Simulation summary

cubic Nb3Rh (#225) was studied in PBEsol, where its formation energy equals -0.22 eV atom⁻¹.

Within PET-OMat-S (machine-learned potential), cubic Pd2AuZn (#225) is found to have a formation energy of -0.35 eV atom⁻¹.